Formula & System & Functional & Remark & Computed bandgap energy (counting any defect levels) [eV] \\
\hline
rs-AlN with 4.17 cation% Ga and 4.17 cation% Y & no applied stress, one SQS realization with cell contents Al44Ga2Y2N48 & HSE06 on r2SCAN+rVV10 geometries & this method missed its lab check & 5.1 \\